Compound  Symmetry  Method  Modulus of rigidity [GPa]  Young's modulus (Y) [GPa]  expt.
Bi₂₄V₂O₄₁  P222  PBEsol  29  73  -
Zr₄CuZn  P4/mcc  r²SCAN  17  50  -
NbCoAs  Pnma  r²SCAN  97  253  -
NaNdBr₄  P2/c  r2SCAN+rVV10  7  20  -
MgCdZn₂Te₄  I4̄2m  r2SCAN+rVV10  18  47  -
Sr₃DyRhO₆  R3̄c  r2SCAN+rVV10  69  174  -
AlMoO₃  P2₁/m  r²SCAN  81  204  -
Ti₂SbO₂  I4/mmm  r²SCAN  53  137  -
Sc3Sn7  Cmmm  r²SCAN  28  74  -
Ga2AlAsTe3  Cm  r²SCAN  26  64  -
Cs₂AgTaS₄  Fddd  r2SCAN+rVV10  8  20  -
2H-CdI₂  -  r2SCAN+rVV10  9  24  shear modulus = 8.51 GPa (CdI2 type, 298 K, Hill average from single-crystal constants, Brillouin scattering)
ZnBeGe2N4  Pc  r2SCAN+rVV10  126  312  -
Pd3C  R-3c  r²SCAN  53  143  -
AgZn2BO4  Pmn21  r²SCAN  53  142  -
Hg5TeSe4  I-4  r²SCAN  14  37  -